compound  symmetry  theory  result
ordered LuSb0.25As0.75  Pm-3m  r2SCAN+rVV10  D_calc 9.02 g cm⁻³; energy above the convex hull of competing phases 53 meV per atom; crystal binding energy relative to isolated atoms 5.31 eV/atom; D(EF) 0.08 per eV per atom
AuTaO4  Cmmm  r²SCAN  formation energy from the elements -1.73 eV/atom
Sr3YbO4  Pm-3m  r²SCAN  volume 16.4 Å³ per atom
BaMgTe2  R-3m  r2SCAN+rVV10  volume 33.9 Å³ per atom